{"formula": "amorphous InGaZnO4 (cooled at 270 K/ps)", "case": "Ga atom (bonded to 4 O at 1.79 to 1.89 Å) (the lower in coupling of 2 such), defect-free, quenched sample 2", "xc": "r²SCAN with semicore states", "remark": "such values missed their lab check; a learned potential made the glass", "⁷¹Ga quadrupole coupling C_Q (eQV_zz/h) [MHz]": 17.6}